Simulation summary

neodymium zinc iodide Nd<sub>5</sub>Zn<sub>4</sub>I (P4/mmm, #123) / r2SCAN+rVV10 (remark: 4f moments left out; the magnetic order is undecided) / total magnetic moment per atom 0.14 μB/atom